[r2SCAN + one-dimensional multiphonon theory with HSE06 coupling] wurtzite AlN, C-vacancy pair (C_N–V_Al), total magnetization (μB): 1 for q = +3, 0 for q = +2 (remark: it has rearranged away from the named sites; the same atoms are lower as another defect; an unsure charge correction; the repulsion is overstated; such values missed their lab check badly, and real capture can be far faster): direct MPE hole capture cross section at room temperature (initial charge +2) = 1.9e-21 cm²
[r2SCAN + one-dimensional multiphonon theory with HSE06 coupling] wurtzite GaN, Mn-S pair (Mn_Ga–S_N), spin state with total moment 4 μB for defect charge +1 and 5 μB for defect charge 0, metastable form of the defect at charge +1 (remark: the carrier changes its orbital on the way; other routes probably dominate; such values missed their lab check badly, and real capture can be far faster): electron capture cross section by direct multiphonon emission at room temperature for the defect in charge state +1 = 1.3e-16 cm²
[DD-r2SCAN + one-dimensional multiphonon theory with HSE06 coupling] diamond cubic Si, Sb-Te pair (Sb_Si–Te_Si), total magnetization (μB): 0 for q = +1, 1 for q = 0 (remark: it has rearranged away from the named sites; depends on the cell's size; from an extrapolated curve; near or past the s-wave limit, so it only shows fast capture; such values missed their lab check badly, and real capture can be far faster): electron capture cross section by direct multiphonon emission at room temperature for the defect in charge state +1 = 4.4e-14 cm²
[HISS + one-dimensional multiphonon theory with HSE06 coupling] 3C-SiC, Ga-for-Si substitution, total magnetization (μB): 1 for q = 0, 0 for q = -1 (remark: from an extrapolated curve; near or past the s-wave limit, so it only shows fast capture; such values missed their lab check badly, and real capture can be far faster): direct MPE hole capture cross section at room temperature (initial charge -1) = 1.2e-12 cm²
[HSE06 + one-dimensional multiphonon theory] monoclinic ZrO2 (P21/c), Be on Zr's site, net spin 1 μB at charge -1 and 0 μB at charge -2 (remark: it has rearranged away from the named sites; one charge is never the lowest (negative U); the host also self-traps holes; from an extrapolated curve; near or past the s-wave limit, so it only shows fast capture; such values missed their lab check badly, and real capture can be far faster): direct MPE hole capture cross section at room temperature (initial charge -2) = 5.1e-13 cm², direct MPE hole capture cross section at 150 K (initial charge -2) = 1.1e-12 cm², direct MPE hole capture cross section at 450 K (initial charge -2) = 3.1e-13 cm², C_p (300 K, direct multiphonon capture, defect charge q = -2 before capture) = 3.3e-06 cm³/s, apparent activation energy E_σ for hole capture at charge -2, from the cross-section near 300 K = -0.03 eV
[HSE06 + one-dimensional multiphonon theory] monoclinic HfO2, Si-vacancy pair (Si_Hf–V_O), 3-coordinate O site, mean O–Hf bond length 2.08 Å, spin-only moments 1 μB (charge +1) and 0 μB (charge 0), charge 0 in a higher-lying local minimum (remark: one charge is never the lowest (negative U); near or past the s-wave limit, so it only shows fast capture; such values missed their lab check badly, and real capture can be far faster): electron capture cross section by direct multiphonon emission at room temperature for the defect in charge state +1 = 8e-13 cm², electron capture cross section by direct multiphonon emission at 150 K for the defect in charge state +1 = 1.7e-12 cm², electron capture cross section by direct multiphonon emission at 450 K for the defect in charge state +1 = 4.8e-13 cm², electron trapping coefficient at room temperature via direct multiphonon emission, trap charge state +1 prior to capture = 7.5e-06 cm³/s, thermal activation energy of σ_n near 300 K, electron capture at q = +1 = -0.03 eV
[DD-r2SCAN + one-dimensional multiphonon theory with HSE06 coupling] corundum (Al2O3), Re-for-Al substitution, total magnetization (μB): 2 for q = 0, 1 for q = -1 (remark: other routes probably dominate; such values missed their lab check badly, and real capture can be far faster): electron capture cross section by direct multiphonon emission at room temperature for the defect in charge state 0 = 5e-24 cm²